{"formula": "ZrSi2", "sg": "Cmcm", "case": "vacancy-assisted Sn migration, replacing Si, paired with a vacancy on the Si sublattice, axis lengths c < a < b", "xc": "PBEsol on r²SCAN geometries", "remark": "not checked against measurements", "E_b(solute–vacancy), with E_b > 0 for attraction [eV]": 0.03}
{"formula": "RuAl", "sg": "Pm-3m", "case": "Cd migration by the vacancy mechanism, on Ru's site, paired with a vacancy of Ru", "xc": "DFT-r2SCAN", "remark": "not checked against measurements", "E_b(solute–vacancy), with E_b > 0 for attraction [eV]": 0.25}
{"formula": "RuTi", "sg": "Pm-3m", "case": "vacancy-assisted Be migration, Ru-site substitutional–vacancy pair, vacancy also on the Ru site", "xc": "optB86b-vdW on r²SCAN geometries", "remark": "not checked against measurements; a structure wasn't relaxed in its final electronic state", "E_b(solute–vacancy), with E_b > 0 for attraction [eV]": 0.00}
{"formula": "HfC", "sg": "Fm-3m", "case": "vacancy-assisted Cr migration, Hf-site substitutional–vacancy pair, vacancy also on the Hf site", "xc": "optB86b-vdW on r²SCAN geometries", "remark": "not checked against measurements", "E_b(solute–vacancy), with E_b > 0 for attraction [eV]": 1.14}
{"formula": "Ni2Al3", "sg": "P-3m1", "case": "vacancy-assisted Si migration, Ni-site substitutional–vacancy pair, vacancy also on the Ni site", "xc": "optB86b-vdW on r²SCAN geometries", "remark": "not checked against measurements", "E_b(solute–vacancy), with E_b > 0 for attraction [eV]": 0.22}
{"formula": "NiSi2", "sg": "Fm-3m", "case": "Au migration by the vacancy mechanism, on Si's site, paired with a vacancy of Si", "xc": "RPBE on r²SCAN geometries", "remark": "not checked against measurements", "E_b(solute–vacancy), with E_b > 0 for attraction [eV]": -0.24}
{"formula": "TiC", "sg": "Fm-3m", "case": "vacancy-assisted Li migration, Ti-site substitutional–vacancy pair, vacancy also on the Ti site", "xc": "optB86b-vdW on r²SCAN geometries", "remark": "not checked against measurements", "E_b(solute–vacancy), with E_b > 0 for attraction [eV]": 1.89}
{"formula": "NbC", "sg": "Fm-3m", "case": "Y migration by the vacancy mechanism, on Nb's site, paired with a vacancy of Nb", "xc": "PBEsol on r²SCAN geometries", "remark": "not checked against measurements; the ideal crystal is unstable in this method", "E_b(solute–vacancy), with E_b > 0 for attraction [eV]": -0.06}